formula  symmetry  case  functional  remark  magnetic moment [μB/atom]
CsCl-type CoSi  Pm-3m  -0.8% uniaxial strain along [001]  N12  -  0.2
Ti5Ag3  P4/mmm  -  r2SCAN  -  0.1
CoCuAuNi2  P4mm  -0.8% biaxial strain in the (001) plane  HISS  -  0.7
Co6AlGaSi4  P6/mmm  -  LDA  doubtful  0.0
SmCo2P2  I4/mmm  [001] axis strained uniaxially by +1.6%  BEEF-vdW  -  1.4
Mo3VS8  P-6m2  (0001)-plane biaxial strain: +0.75%  PBEsol  -  0.1
Fe2Se3O12  P21/c  -  LDA+U  not the ground state  0.6
URuGa5  P4/mmm  -  HSE06  not the ground state  0.3
Na2OsCl6  R-3  -  HSE06  -  0.2
FeRu5Si4  P4/mmm  -  PBEsol  not the ground state  0.4
FeCN2  P6_3/mmc  -  PBEsol  not the ground state  0.9
ZrCrIr6  P4/mmm  on the lattice of VCrIr6  PBEsol  -  0.1